{"compound": "8H-silicon carbide", "system": "biaxially strained by +1.6% in the (0001) plane", "method": "PBE", "remark": "doubtful", "strain energy per atom [meV per atom]": 8.552}
{"compound": "WSeTe", "system": "nanosheet, +0.5% in-plane biaxial strain", "method": "PET-OMat-S (machine-learned potential)", "strain energy per atom [meV per atom]": 0.660, "mean in-plane 2D stress (positive = tensile) [N/m]": 0.615}